With DFT (r2SCAN), we obtain for Zr2Cu2Ag (space group P4/mbm) a reflection dip wavelength λ_dip of 570 nm and a dip reflectance of 47 %.
With DFT (r2SCAN), we obtain for La3Ni (space group Cmcm) an electronic density of states at the Fermi level N(E_F) of 1.28 per eV per atom.